1. SiGe (F-43m) with Be on 6.25% of the Si sites (1.5×10²¹ cm⁻³), ordered alloy, periodic array of neutral dopants, at the undoped r2SCAN lattice, no spin-orbit coupling: r2SCAN (remark: the same calculation in HSE06 missed its lab check) conductivity effective mass of the undoped host with the same number of holes in the rigid-band model 0.390 mₑ, unscreened plasmon energy of the undoped host at matched hole density in the rigid-band approximation (RBA) 3.22 eV
2. dissociation of adsorbed HCHO into adsorbed HCO and H on PF3-precovered Ru(0001) (2.9 PF3 per nm²), 1.02 nm² cell: RPBE//rev-vdW-DF2 activation energy from the adsorbed reactant 0.21 eV, reverse activation barrier from the separately adsorbed products 0.54 eV, ΔEa,app (covered − clean), with gas-phase reference states 0.14 eV
3. bare GaAs(110) following oxygen adsorption, 13.3 × 10¹⁴ cm⁻² O added, removal of one surface atom as Ga(g), 1.35 nm² cell: RPBE//r2SCAN+rVV10 (remark: not checked against measurements; a rebuilt layer, which a real surface needn't reach; an upper bound) ΔE_rem (minimum over sites found, any ligands supplied by the surface) 4.73 eV
4. clean Cu(110), ordered monolayer of the carboxylic acid C19H38O2 (R-COOH → RCOO* + ½ H2, R = octadecyl): rev-vdW-DF2 (remark: not checked against measurements; a thicker slab binds a little more weakly; a small difference, which magnifies errors) grafting energy per additional molecule between grafting densities of 3.72 and 4.46 nm⁻² (negative = favourable) -2.9 eV, grafting energy per additional molecule between grafting densities of 4.46 and 5.58 nm⁻² (negative = favourable) -2.0 eV
5. beta-Ga2O3 [C2/m], Pb on Ga's site, on the Ga site with 6 O neighbours at a mean 2.00 Å, net spin 1 μB at charge 0 and 0 μB at charge -1: HISS (remark: one charge is never the lowest (negative U)) mass-weighted displacement ΔQ between charge states 0 and -1 2.29 amu^½ Å, largest atomic displacement between the 0 and -1 charge states 0.20 Å
6. amorphous In-Zn mixed oxide with a molar In-to-Zn ratio of 1:3, Zn atom (bonded to 5 O at 1.93 to 2.41 Å), defect-free, quenched sample 6: r2SCAN with semicore states (remark: such values missed their lab check; a learned potential made the glass) ⁶⁷Zn quadrupole coupling constant (C_Q) -26.5 MHz
7. In-Ga-Zn oxide (amorphous, 1:1:2 metal atomic ratio), O atom (bonded to 1 In and 3 Zn; 2.96 Å from the defect) at an O vacancy (charge +2; the missing O was bonded to 2 In and 1 Ga; nearest metals In at 2.3 Å, In at 2.3 Å, Ga at 3.2 Å, Ga at 3.3 Å and Ga at 3.3 Å): LAK on r2SCAN geometries (remark: such values missed their lab check; a learned potential made the glass; includes a lasting rearrangement of the glass) oxygen-17 quadrupolar coupling C_Q -3.18 MHz
8. a 4-layer stack of GaS in AbbA CaaC AbbA BaaB stacking, sites lettered from the bottom, anions in capitals: rev-vdW-DF2 with spin-orbit coupling (remark: not checked against measurements) difference in mean electrostatic potential at the atomic sites (layer 2 minus layer 1, counted from the bottom) 22.9 mV, difference in mean electrostatic potential at the atomic sites (layer 3 minus layer 2, counted from the bottom) -16.0 mV, difference in mean electrostatic potential at the atomic sites (layer 4 minus layer 3, counted from the bottom) -7.1 mV
9. 4H-SiC, pair made of a vanadium dopant on a Si site and a Ga dopant on a Si site, 4H polytype, charge 0, on the Si site with 4 C at 1.89 to 1.90 Å and the Si site with 4 C at 1.88 to 1.89 Å, atom: V with 4 C at 1.87 to 1.94 Å, part of the defect: r2SCAN net Bader charge on V in the ground state 1.65 e
10. product complex of the gas-phase protolysis Ir(EtCp)(CO)2 + N2H4 → Ir(NH2NH)(CO)2 + EtCpH, singlet; EtCpH: 1-ethylcyclopentadiene: ωB97X-D3(BJ) r_H–C (bond formed during the reaction) 1.11 Å, H-C MBO (bond formed on reaction) 0.90
11. F on O's site in amorphous In-Ga-Zn oxide (In:Ga:Zn = 2:1:1), at an O site originally bonded to Zn at 1.98 Å, In at 2.07 Å, In at 2.15 Å, In at 2.28 Å: DD-PBE0 (remark: a learned potential made the glass; not checked against measurements; one site in one model) Fermi level, counted upwards from the conduction band minimum, at which the ion takes two electrons and parts into a neutral O vacancy and a distant ion (charge +1) 0.15 eV
12. monoclinic ZrO2 [P21/c], Si on Zr's site next to Ta on Zr's site, charge +1: r2SCAN Bader effective charge of an individual Zr atom at a distance of 4.5 Å from the defect center 2.66 e, Bader effective charge of an individual Zr atom at a distance of 4.7 Å from the defect center 2.67 e
13. reaction H2* + Cl* → HCl* + H* on Si-terminated IrSi(011) (axes b < a < c) precovered with 8.9 Cl per nm², 1.57 nm² cell: r2SCAN+rVV10//rev-vdW-DF2 (remark: the same calculation in rev-vdW-DF2 missed its lab check on clean surfaces' barriers) activation barrier with respect to the separately adsorbed reactants 0.66 eV, reverse activation barrier from the separately adsorbed products 1.03 eV
14. amorphous indium gallium zinc oxide (In:Ga:Zn = 4:1:1 in atomic ratio) with interstitial fluorine, charge -1, as a fluoride ion, with F bonded to In at 2.20 Å, In at 2.26 Å: r2SCAN (remark: a learned potential made the glass) harmonic frequency of the defect's highest localized mode with the host clamped 336 cm⁻¹
15. bare monoclinic HfO2(-111), O atom (bonded to H and C, and to Hf of the surface; donating an H bond to O) of intact adsorbed CF3COOH, coverage 0.76 per nm²: r2SCAN ΔSCF on r2SCAN+rVV10 geometries (remark: not checked against measurements; at best metastable, as a reacted form is lower; a bond of the surface opens) BE(O 1s) − BE(O 1s of O bonded to H and C in gaseous CF3COOH) -3.29 eV, initial-state part of the O 1s BE shift, referenced to O bonded to H and C in gaseous CF3COOH -1.05 eV, final-state contribution to the O 1s core-level shift vs. gas-phase CF3COOH O bonded to H and C -2.24 eV
16. amorphous Ru36W54N10, melt-quenched: r2SCAN on PBEsol geometries (remark: a learned potential made the glass) approximate fractional Ru character of the projected DOS at εF 46 %, approximate fractional W character of the projected DOS at εF 53 %, approximate fractional N character of the projected DOS at εF 1 %